[r²SCAN with HSE06 band edges] delafossite copper scandium oxide [No. 166], Mg-for-Cu substitution (Mg_Cu): unpaired-spin count for q = +1 = 0.00, unpaired-spin count for q = 0 = 1, unpaired-spin count for q = -1 = 0.00
[r²SCAN with HSE06 band edges] InAl3N4 [No. 8], In vacancy (V_In): unpaired-spin count for q = +3 = 0.00, unpaired-spin count for q = +2 = 1, unpaired-spin count for q = +1 = 0.00, unpaired-spin count for q = 0 = 3, unpaired-spin count for q = -1 = 2, unpaired-spin count for q = -2 = 1